Calculated properties

At the r²SCAN level, Pt2Sr2Ba (P4/mbm) shows a reflectance (450 nm) of 43 %, a reflectance (550 nm) of 47 %, a reflectance (633 nm) of 45 % and a reflectance (650 nm) of 48 %.
At the r²SCAN level, Rh3Sr2Si (R-3m) shows a reflectance (450 nm) of 52 %, a reflectance (550 nm) of 59 %, a reflectance (633 nm) of 58 % and a reflectance (650 nm) of 58 %.
At the r²SCAN level, SrMg11Rh (C2/m) shows a reflectance (450 nm) of 73 %, a reflectance (550 nm) of 71 %, a reflectance (633 nm) of 74 % and a reflectance (650 nm) of 74 %.
At the r²SCAN level, VNi5Ga4 (P4/mmm) shows a reflectance (450 nm) of 45 %, a reflectance (550 nm) of 45 %, a reflectance (633 nm) of 52 % and a reflectance (650 nm) of 52 %.